Computed values

## KHI2 (space group I4/mcm, No. 140)
PBEsol results
directional harmonic mean hole mass ⟨1/mh*⟩⁻¹: 0.694 m0
Voigt–Reuss–Hill shear modulus: 5.81 GPa
polycrystalline Young's modulus (Hill): 14.85 GPa
elastic stiffness coefficient c11: 22.94 GPa
elastic stiffness coefficient c12: 11.95 GPa

## MgCdHg2S4 (space group I-42m), Tl substituting for Cd, 1 in 8
r2SCAN results
unit-cell parameter a: 5.882 angstrom
c-axis length: 11.64 angstrom
⟨d⟩ from the doped site to its 4 NNs: 2.709 angstrom
volumetric strain based on volume per atom: 0.799 %

## Nb3Ni5Sb5 (space group C2, No. 5)
PBEsol results
remark: without LO-TO splitting
highest Γ-point phonon frequency: 285 cm^-1

## PbTi3O7 (space group P21/m, No. 11), Au dopant on a Pb site, substituted fraction x = 1/4
r2SCAN+rVV10 results
total spin magnetic moment of the cell: 1 μB
max. atomic spin moment ms: 0.514 μB

## Cs2TlMnCl6 (space group Fm-3m, No. 225), neutral Mn vacancy, 40-atom supercell
r2SCAN+rVV10 results
DOS near EF (about ±0.4 eV): 0.034 states/eV per atom
spin polarization around the Fermi energy: 54.55 %
total spin magnetic moment of the cell: 15 μB
max. atomic spin moment ms: 4.385 μB

## MgCdZn4O6 (space group C2/m, No. 12)
HSE06 results
computed smallest valence-to-conduction band gap at the same k-point: 2.681 eV

## rock salt CaO, Ge dopant on an O site, substituted fraction x = 1/27
r2SCAN+D3(BJ)-ATM results
computed largest spacing between adjacent energy levels near the Fermi level: 1.492 eV
computed energy separation between the highest filled and lowest empty states: 0.000 eV
expt.: undoped CaO (Fm-3m): band gap 6.9 eV (direct, optical)

## In4Al2NP5 (space group Pm, No. 6), neutral P interstitial, supercell size: 24 atoms, reference: pure elements
r2SCAN+D3(BJ) results
E_form: 2.04 eV